* Fe3CoMn3 in No. 8, (100) plane strained biaxially by +1%: MEAM (force field) atomic volume 11.9 A^3/atom
* BaAl4 in I4/mmm, at 2 GPa: PET-OMat-S (machine-learned potential) atomic volume 22.9 A^3/atom